First-principles data

r²SCAN+U gives monoclinic CuO₆PtSr₂ (P2₁/c) an average net Bader charge per Sr atom of 1.64 e, an average net Bader charge per Cu atom of 1.31 e, an average net Bader charge per Pt atom of 1.88 e and an average net Bader charge per O atom of -1.08 e. r²SCAN+U predicts that orthorhombic AlBiMnO₅ (Pbam) has an average net Bader charge per Bi atom of 2.05 e, an average net Bader charge per Mn atom of 2.01 e, an average net Bader charge per Al atom of 2.58 e and an average net Bader charge per O atom of -1.33 e. r²SCAN predicts that tetragonal CoNi₂Pd (P4/mmm) has an average net Bader charge per Co atom of 0.18 e, an average net Bader charge per Ni atom of 0.03 e and an average net Bader charge per Pd atom of -0.24 e. r²SCAN predicts that Nb2W6Mo3 (C2/m) has an average net Bader charge per Nb atom of 0.55 e, an average net Bader charge per W atom of -0.18 e and an average net Bader charge per Mo atom of -0.01 e. r²SCAN+rVV10 predicts that orthorhombic CTe₂Y₃ (Immm) has an average net Bader charge per Y atom of 1.72 e, an average net Bader charge per C atom of -2.34 e and an average net Bader charge per Te atom of -1.42 e. r²SCAN predicts that orthorhombic MnMo₅Nb₆ (Immm) has an average net Bader charge per Nb atom of 0.57 e, an average net Bader charge per Mo atom of -0.62 e and an average net Bader charge per Mn atom of -0.32 e. r²SCAN gives hexagonal Al₁₂Ca₂Ir₇ (P-6) an average net Bader charge per Ca atom of 1.41 e, an average net Bader charge per Ir atom of -3.73 e and an average net Bader charge per Al atom of 1.94 e. r²SCAN predicts that tetragonal CuHf₂Pt₉ (P4/mmm) has an average net Bader charge per Hf atom of 2.00 e, an average net Bader charge per Pt atom of -0.49 e and an average net Bader charge per Cu atom of 0.45 e. r²SCAN+rVV10 predicts that triclinic C₁₃H₇ClF₃NO₂S (P-1) has an average net Bader charge per F atom of -0.68 e. r²SCAN gives Mg6AgIn5 (Cmmm) an average net Bader charge per Mg atom of 1.45 e, an average net Bader charge per Ag atom of -1.48 e and an average net Bader charge per In atom of -1.44 e. r²SCAN+U gives triclinic Cu₆F₁₁MgO (P1) an average net Bader charge per Cu atom of 1.28 e, an average net Bader charge per Mg atom of 1.79 e, an average net Bader charge per O atom of -1.02 e and an average net Bader charge per F atom of -0.77 e. r²SCAN predicts that Ni15ZnSn4 (P4/mmm) has an average net Bader charge per Ni atom of -0.17 e, an average net Bader charge per Zn atom of 0.31 e and an average net Bader charge per Sn atom of 0.58 e. r²SCAN predicts that monoclinic Ir₂La₄S (C2/m) has an average net Bader charge per La atom of 1.37 e, an average net Bader charge per Ir atom of -2.00 e and an average net Bader charge per S atom of -1.48 e. r²SCAN predicts that hexagonal Co₆Si₆Y (P6/mmm) has an average net Bader charge per Y atom of 1.59 e, an average net Bader charge per Co atom of -0.40 e and an average net Bader charge per Si atom of 0.13 e. r²SCAN+rVV10 predicts that monoclinic P₂STe₃Y₆ (C2/m) has an average net Bader charge per Y atom of 1.72 e, an average net Bader charge per P atom of -2.14 e, an average net Bader charge per Te atom of -1.42 e and an average net Bader charge per S atom of -1.75 e. r²SCAN predicts that rhombohedral O₁₂PtTl₂U₃ (R-3m) has an average net Bader charge per Tl atom of 0.85 e, an average net Bader charge per Pt atom of 1.81 e, an average net Bader charge per U atom of 3.02 e and an average net Bader charge per O atom of -1.05 e. r²SCAN gives rhombohedral H₄Pr₂S (R-3m) an average net Bader charge per Pr atom of 1.91 e, an average net Bader charge per H atom of -0.63 e and an average net Bader charge per S atom of -1.32 e. r²SCAN gives tetragonal Co₃Ta (I4/mmm) an average net Bader charge per Ta atom of 1.22 e and an average net Bader charge per Co atom of -0.41 e. r²SCAN gives Li2Sr6Cr2ON8 (P-1) an average net Bader charge per Li atom of 0.87 e, an average net Bader charge per Sr atom of 1.49 e, an average net Bader charge per Cr atom of 1.73 e, an average net Bader charge per O atom of -1.59 e and an average net Bader charge per N atom of -1.57 e. r²SCAN predicts that cubic CLa₆NSn₂ (Fm-3m) has an average net Bader charge per La atom of 1.32 e, an average net Bader charge per Sn atom of -2.02 e, an average net Bader charge per C atom of -2.05 e and an average net Bader charge per N atom of -1.85 e. r²SCAN predicts that tetragonal AgRu₂Ti₃ (P4/mmm) has an average net Bader charge per Ti atom of 1.38 e, an average net Bader charge per Ru atom of -1.57 e and an average net Bader charge per Ag atom of -1.01 e. r²SCAN+U predicts that hexagonal Ca₂O₈V₃ (P6₃) has an average net Bader charge per Ca atom of 1.60 e, an average net Bader charge per V atom of 2.19 e and an average net Bader charge per O atom of -1.22 e. r²SCAN predicts that orthorhombic Al₄Pd₂Rh (Cmmm) has an average net Bader charge per Rh atom of -2.70 e, an average net Bader charge per Pd atom of -2.26 e and an average net Bader charge per Al atom of 1.80 e. r²SCAN+rVV10 gives tetragonal As₅La₄Zr (I4) an average net Bader charge per La atom of 1.62 e, an average net Bader charge per Zr atom of 1.79 e and an average net Bader charge per As atom of -1.65 e. r²SCAN+rVV10 gives orthorhombic Ba₂SSe₃Ti (Immm) an average net Bader charge per Ba atom of 1.47 e, an average net Bader charge per Ti atom of 1.79 e, an average net Bader charge per Se atom of -1.19 e and an average net Bader charge per S atom of -1.16 e. r²SCAN+rVV10 predicts that Rb2SnAs2S6 (P-3) has an average net Bader charge per Rb atom of 0.83 e, an average net Bader charge per Sn atom of 1.68 e, an average net Bader charge per As atom of 0.82 e and an average net Bader charge per S atom of -0.83 e. r²SCAN+rVV10 gives K2CeMgSe4 (P2/m) an average net Bader charge per K atom of 0.79 e, an average net Bader charge per Ce atom of 1.87 e, an average net Bader charge per Mg atom of 1.69 e and an average net Bader charge per Se atom of -1.28 e. r²SCAN predicts that Pb2ZrTiO6 (P4mm) has an average net Bader charge per Pb atom of 1.41 e, an average net Bader charge per Zr atom of 2.64 e, an average net Bader charge per Ti atom of 2.30 e and an average net Bader charge per O atom of -1.29 e. r²SCAN+rVV10 gives K2U2ZrSe6 (C2/m) an average net Bader charge per K atom of 0.81 e, an average net Bader charge per U atom of 1.85 e, an average net Bader charge per Zr atom of 1.96 e and an average net Bader charge per Se atom of -1.22 e. r²SCAN+U predicts that tetragonal Am₂CrO₄ (I4/mmm) has an average net Bader charge per Cr atom of 1.83 e, an average net Bader charge per Am atom of 1.79 e and an average net Bader charge per O atom of -1.35 e. r²SCAN gives Ba2SrAl2Si2 (Immm) an average net Bader charge per Ba atom of 1.13 e, an average net Bader charge per Sr atom of 1.35 e and an average net Bader charge per Si atom of -2.24 e. r²SCAN+rVV10 predicts that La6Si2BiTe3 (C2/m) has an average net Bader charge per La atom of 1.56 e, an average net Bader charge per Si atom of -1.92 e, an average net Bader charge per Bi atom of -1.55 e and an average net Bader charge per Te atom of -1.33 e.